Computed values

decomposition of adsorbed RuF to Ru and F adatoms on Ru(0001) precovered with 5.9 × 10¹⁴ I atoms/cm², in-plane cell area 1.02 nm² by r2SCAN+rVV10//rev-vdW-DF2 (remark: the same calculation in rev-vdW-DF2 missed its lab check on clean surfaces' barriers; the barrier may be too high, as the path starts above the reactants' lowest state) -> activation barrier from the adsorbed reactant 0.64 eV, reverse activation barrier from the separately adsorbed products 0.58 eV, energy of the transition state less that on the clean surface, both relative to the gas 0.32 eV